First-principles data

1. diamond cubic silicon (Fd$\bar{3}$m), (B$_{\mathrm{Si}}$ + N$_{\mathrm{Si}}$) complex, 0 charge state, C_3v configuration: PBEsol at r2SCAN's lattice mean distance from N to 3 Si neighbours (for the defect's N, 64-site cell, one k-point) 1.849 Å, mean distance from B to 3 Si neighbours (for the defect's B, 64-site cell, one k-point) 2.024 Å